Computed values

orthorhombic Ti₆TaIr₅ (Immm) by r²SCAN => imaginary part of the interband dielectric function at 3 eV 18, imaginary part of the interband dielectric function at 5 eV 15
NaPb2PuBr8 (P-1) by r2SCAN+U => energy above the hull (EAH) 21 meV/atom, crystal density 5.11 g cm⁻³
monoclinic K₄PbSi₂Se₆ (C2) by r2SCAN+rVV10 => per-atom electron population of the occupied K(3p) states 6.0, band center ε_3p − E_VBM of occupied K states -13.42 eV, per-atom electron population of the occupied Pb(6s) states 2.0, band center ε_6s − E_VBM of occupied Pb states -7.02 eV, per-atom electron population of the occupied Pb(6p) states 1.6, per-atom electron population of the occupied Si(3p) states 2.4
BaGaB4O8(OH)·H2O (P-1) by r²SCAN => enthalpy of formation -2.31 eV/atom
monoclinic C₉H₁₁N₃O₂S (Cc) by r2SCAN with spin–orbit coupling => spin-orbit-induced spin splitting in the valence band 5 meV, CB spin splitting 0.00 meV
tetragonal Ti₂FeCo₂IrAl₂ (P4̄m2) by r²SCAN => magnitude of the spin contribution to the iron magnetic moment in the presence of SOC 1.06 μB, spin contribution to the total magnetic moment with SOC 0.42 μB per formula unit
rhombohedral CoMn₄O₈ (R3̄m) by r2SCAN+U => magnetization M 0.85 μB per atom
ZrPd2Au6 (C2/m) by r²SCAN => imaginary part of the interband dielectric function at 0.5 eV 70, imaginary part of the interband dielectric function at 0.75 eV 43, imaginary part of the interband dielectric function at 1 eV 33, imaginary part of the interband dielectric function at 1.25 eV 27, imaginary part of the interband dielectric function at 1.5 eV 26, imaginary part of the interband dielectric function at 2 eV 21
monoclinic La₆As₅S (C2/m) by r2SCAN+rVV10 => average Bader volume of La 22.9 Å^3, average Bader volume of As 35.3 Å^3, average Bader volume of S 30.9 Å^3
ScNi2Rh (P4/mmm) by r²SCAN => shortest Ni–Ni bond length 2.63 angstrom, minimum Sc–Rh interatomic distance 2.63 angstrom
rhombohedral Na₂InPuBr₆ (R3) by r2SCAN+U => per-atom electron population of the occupied In(5s) states 1.9, band center ε_5s − E_VBM of occupied In states -2.24 eV, per-atom electron population of the occupied In(5p) states 0.8, per-atom electron population of the occupied Pu(6d) states 1.8, per-atom electron population of the occupied Pu(5f) states 5.2, band center ε_5f − E_VBM of occupied Pu states -0.88 eV
tetragonal YCu₄P₃ (P4/mmm) by r²SCAN => Re(ε) at 633 nm 7.7, imaginary dielectric function ε_2(633 nm) 16